Computed values

compound & system & theory & remark & result \\
\hline
α-cristobalite SiO2(101) with 4.9 single Si-OH groups per nm² & reaction O-H* + Cu(acac)2 → O-Cu(acac)* + Hacac (first ligand exchange), 1.63 nm² surface cell & r²SCAN+rVV10 & - & d(H–O) at the TS (bond formed) 1.43 Å; d(Cu–O) at the TS (bond formed) 2.06 Å; TS bond length of the O–H bond that is cleaved 1.04 Å; R(Cu-O) in the transition-state geometry, shorter of the two bonds broken 1.95 Å; TS bond length of the longer of the two Cu–O bonds that are cleaved 2.55 Å; minimum possible magnitude of the imaginary frequency at the saddle point 52 1/cm \\
amorphous HfO2 film surface with an areal OH density of 6.7/nm² & reaction PH2(tBu) → C4H10P* + H* (by P-H scission, with the H going to the surface's O; PH2(tBu) = (tert-butyl)phosphine), 1.19 nm² supercell & r²SCAN+rVV10 & one patch of a glass that a learned potential made; other bonds change too & dTS(H–O) of the bond formed in the reaction 1.18 Å; dTS(P–Hf) of the bond formed in the reaction 2.79 Å; dTS(P–H) of the bond cleaved in the reaction 1.84 Å; lower bound on the saddle-point imaginary frequency 565 1/cm \\